First-principles data

Calculations on a neutral tellurium-on-mercury antisite in Hg$_2$STe (P$\bar{4}$m2) (32-atom simulation cell, -0.5% equibiaxial strain parallel to (001)) with DFT (PBE) yield a net spin moment of the cell of 1.926 μB and a largest spin moment on one atom of 0.433 μB.
With HSE03, we obtain for the neutral arsenic vacancy (site 3 of 3) in Al$_7$P$_4$As$_3$ (R3m) (42-atom supercell) (remark: doubtful) a net spin moment of the cell of 0.500 μB and a largest spin moment on one atom of 0.029 μB.
With DFT (PBE), we obtain for the neutral carbon vacancy (next to 1 Si and 3 Ti) in TiSiC$_2$ (P3m1) (36-atom supercell) (remark: doubtful) a net spin moment of the cell of 0.376 μB and a largest spin moment on one atom of 0.096 μB.
Calculations on the neutral aluminum vacancy in AlGaSc$_2$O$_6$ (R3) (40-atom supercell) with DFT (PBEsol) (remark: doubtful) yield a net spin moment of the cell of 3 μB and a largest spin moment on one atom of 0.331 μB.
With DFT (r2SCAN), we obtain for gold replacing mercury in HgCdBeSe$_3$ (P3m1) (1 out of 4) (remark: doubtful: the moment doesn't fit the electron count, so bands are partly filled on this k-mesh) a net spin moment of the cell of 0.777 μB and a largest spin moment on one atom of 0.140 μB.
Calculations on the neutral lithium vacancy in lithium metasilicate (Li$_2$SiO$_3$) (Cmc2$_1$) (48-atom supercell) with PBEsol+D3 yield a net spin moment of the cell of 1 μB and a largest spin moment on one atom of 0.195 μB.
Calculations on the neutral magnesium vacancy in ringwoodite (magnesium orthosilicate) (28-atom supercell) with DFT (r2SCAN) yield a net spin moment of the cell of 2 μB and a largest spin moment on one atom of 0.270 μB.
With r2SCAN+rVV10, we obtain for selenium replacing fluorine in lead fluoride (PbF$_2$) (R$\bar{3}$m) ((111)-oriented, in-plane biaxial strain of -3%, 1 of 16 sites doped) a net spin moment of the cell of 1 μB and a largest spin moment on one atom of 0.366 μB.
Calculations on tin replacing arsenic in Mg$_2$CaAs$_2$ (P$\bar{3}$m1) (1 out of 12) with hybrid DFT (HSE06) (remark: doubtful) yield a net spin moment of the cell of 0.500 μB and a largest spin moment on one atom of 0.116 μB.
With DFT (LDA), we obtain for iodine replacing tellurium in antifluorite potassium telluride (1 out of 8) (remark: doubtful) a net spin moment of the cell of 0.001 μB and a largest spin moment on one atom of 0.000 μB.
Calculations on manganese replacing zinc in ZnCdO$_2$ (Cm) (+3% biaxial strain in the (10$\bar{1}$0) plane (indexed on the ordered cell), 11.1% Mn doping) with PBEsol+U yield a net spin moment of the cell of 4.926 μB and a largest spin moment on one atom of 4.548 μB.
With vdW-DF-C09, we obtain for Si substituting for P (site 1 of 2) in SnP2O6 (R3) (12.5% Si) a net spin moment of the cell of 1 μB and a largest spin moment on one atom of 0.255 μB.
With MS2, we obtain for a neutral native phosphorus interstitial in AlGa$_3$P$_2$As$_2$ (R3m) (32-atom supercell) (remark: doubtful) a net spin moment of the cell of 1 μB.
Calculations on tungsten replacing tantalum (site 2 of 2) in Ta$_2$LiNaO$_6$ (R3) (1 out of 8) with DFT (PBE) (remark: doubtful) yield a net spin moment of the cell of 0.333 μB and a largest spin moment on one atom of 0.158 μB.
Calculations on gallium replacing silicon in alpha-quartz silica (1 out of 9) with DFT (PBEsol) yield a net spin moment of the cell of 1 μB and a largest spin moment on one atom of 0.169 μB.
Calculations on the neutral oxygen vacancy (site 2 of 4) in TiZr$_2$HfO$_8$ (Cmm2) (24-atom supercell) with DFT (PBEsol) (remark: doubtful: the moment doesn't fit the electron count, so bands are partly filled on this k-mesh) yield a net spin moment of the cell of 0.501 μB and a largest spin moment on one atom of 0.160 μB.
Calculations on a neutral Ti vacancy in rhombohedral BaTiO3 (R3m) (under +1.2% of biaxial strain in the (0001) plane, 35-atom cell) with DFT (r2SCAN) yield a net spin moment of the cell of 4 μB and a largest spin moment on one atom of 0.311 μB.
With DFT (PBE), we obtain for the neutral gallium vacancy (site 2 of 2) in AlGaInN$_3$ (Cm) (36-atom supercell) (remark: doubtful) a net spin moment of the cell of 3 μB.
Calculations on the neutral phosphorus vacancy in Al$_2$PAs (R3m) (28-atom supercell) with DFT (r2SCAN) yield a net spin moment of the cell of 0.998 μB and a largest spin moment on one atom of 0.063 μB.
Calculations on nitrogen replacing oxygen in cubic zirconium oxysulfide (N doping level: 12.5%) with DFT (PBEsol) yield a net spin moment of the cell of 0.928 μB and a largest spin moment on one atom of 0.298 μB.
Calculations on a neutral In vacancy (next to 4 Sb) in In3Al3P2Sb4 (P3m1) (36-atom cell) with DFT (LDA) (remark: doubtful) yield a net spin moment of the cell of 0.003 μB and a largest spin moment on one atom of 0.000 μB.
Calculations on indium replacing silicon in GeSi$_2$O$_6$ (C2) (1 out of 8) with RPBE yield a net spin moment of the cell of 1 μB and a largest spin moment on one atom of 0.168 μB.
Calculations on a neutral P vacancy (site 2 of 7) in GaIn6P7 (R3m) (42-atom cell) with DFT (PBEsol) (remark: doubtful) yield a net spin moment of the cell of 0.104 μB and a largest spin moment on one atom of 0.008 μB.
Calculations on the neutral phosphorus vacancy (next to 2 Al and 2 Ga) in Al$_2$GaIn$_2$P$_5$ (Cm) (30-atom supercell) with vdW-DF-cx (remark: doubtful) yield a net spin moment of the cell of 0.279 μB and a largest spin moment on one atom of 0.055 μB.